DFT results

Q: What does r²SCAN give for Ho3Tm5N8 (holmium thulium nitride) in R-3m?
A: The distance between the nearest thulium and nitrogen atoms is 2.40 angstrom and the distance between the nearest holmium and nitrogen atoms is 2.41 angstrom.

Task: estimate the r²SCAN result for TaMnIr2 intermetallic in P4/mmm.
Answer: distance between the nearest manganese and iridium atoms 2.72 angstrom and distance between the nearest tantalum and iridium atoms 2.72 angstrom

Task: estimate the r²SCAN result for NaYIn4S8 (sodium yttrium indium sulfide) in R3m.
Answer: distance between the nearest indium and sulfur atoms 2.52 angstrom, distance between the nearest sodium and sulfur atoms 2.57 angstrom and distance between the nearest yttrium and sulfur atoms 2.67 angstrom

Task: estimate the r²SCAN+U result for TlCaCrF6 in Imma.
Answer: distance between the nearest chromium and fluorine atoms 1.89 angstrom, distance between the nearest calcium and fluorine atoms 2.20 angstrom and distance between the nearest thallium and fluorine atoms 2.89 angstrom